Q: What does DFT-r2SCAN give for Inᵢ migration in hexagonal palladium silicide Pd₂Si [P6̄2m, no. 189]?
A: The Bader charge on In at the saddle point is 0.73 e, the m_In at the TS is 0 μB, the relaxation volume ΔV_rel at the transition state is 31.5 Å³, the minimum In-Pd distance at the transition state is 2.59 angstrom and the minimum In-Si distance at the transition state is 2.81 angstrom.

Task: estimate the transition-state theory with Eckart tunneling on PBE0-D3(BJ)//ωB97X-D3(BJ) result for the bimolecular gas-phase addition step HF + MoO₂Cl₂ → MoO(OH)Cl₂F (remark: not checked against measurements; may be far slower at low pressure).
Answer: log₁₀[k∞(100 °C)/(cm³ molec⁻¹ s⁻¹)] -21.1, log₁₀[k∞(200 °C)/(cm³ molec⁻¹ s⁻¹)] -19.5, log₁₀[k∞(300 °C)/(cm³ molec⁻¹ s⁻¹)] -18.4 and log₁₀[k∞(400 °C)/(cm³ molec⁻¹ s⁻¹)] -17.6

Q: What does r²SCAN+rVV10 give for the reaction Si-Si + H2S → Si-SH + H-Si of one molecule with one Si-Si bond in hydrogenated amorphous SiC with 42 atomic percent hydrogen (simulated as Si₄₀C₄₄H₆₀) (at one 2.4 Å bond picked for a low transition state, with the attacked Si bonded to 3 C and 1 Si, and the leaving Si to 3 C and 1 Si at angles of 96°, 101° and 118° to the bond, in the product) (remark: the glass is a bond-switching model; other bonds change too)?
A: The Bader charge on the attacked Si atom is 2.69 e, the AIM charge on the departing silicon atom is 2.70 e, the partial charge (Bader) on the molecule's S is -0.56 e and the Bader charge of the transferred hydrogen is -0.75 e.

Q: What does r²SCAN on HSE06 geometries give for a lanthanum–carbon defect pair (La_Hf–C_O) in m-HfO₂ (charge 0, spin 1/2, on the O site with 4 Hf at a mean 2.20 Å, about C1 symmetry, nucleus: O with 3 Hf at 2.02 to 2.14 Å, 4.49 Å from the atom with the most spin)?
A: The e²qQ/h for ¹⁷O is -0.91 MHz and the Voronoi atomic spin population ρ is 0.017 electrons.

Task: estimate the RPBE ΔSCF on r²SCAN+rVV10 geometries result for a C atom (bonded to 2 H, N and C; one of 4 alike) of intact adsorbed Zr(NEtMe)4 on clean (010)-oriented NiSi surface (Pnma convention, b shorter than a and c) (θ = 0.44 nm⁻²) (remark: its lab check passed, but had no case like this; the thin slab distorts; the surface is metastable, as it has a lower form; partly dissociated, with a bond stretched by over 18%; a charge-transfer final state, so the main line may lie higher).
Answer: EB(C 1s) (EF = 0, calibrated to one experimental line) 286.09 eV

Task: estimate the HSE06 on r²SCAN geometries result for an O atom (bonded to 3 Ga; 2.08 Å from the defect) at an O vacancy (charge +2; the missing O was bonded to 3 Ga; nearest metals Ga at 2.4 Å, Ga at 2.7 Å, Ga at 2.8 Å, Ga at 3.0 Å and Ga at 3.0 Å) in amorphous Ga₂O₃ (remark: such values missed their lab check; a learned potential made the glass).
Answer: ¹⁷O quadrupolar coupling constant C_Q 6.40 MHz

Task: estimate the harmonic transition-state theory on RPBE//rev-vdW-DF2 result for the reaction Ru(CH2CHCHCH2)(PhEt)* → Ru(CH2CHCHCH)(PhEt)* + H* on Ru(0001) precovered with 3.8 NH per nm² (1.59 nm² cell, PhEt: ethylbenzene) (remark: may be too fast, as any rise to the separated fragments isn't counted).
Answer: log10 of the reactive sticking coefficient at 300 °C, neglecting site blocking by the layer -14.3

Task: estimate the B3LYP-D4/C-PCM result for the second transition state in the aqueous cleavage of the Si-N bond of Si(OH)3-N(SiH3)2 (a cluster model of silicon nitride) by H2O2 (keeping its O-O bond) (3 further explicit waters, etchant at 1 mol/L, associative path; at this point: H transfer).
Answer: Si–N(leaving group) distance 1.904 angstrom and magnitude of the imaginary wavenumber 727 1/cm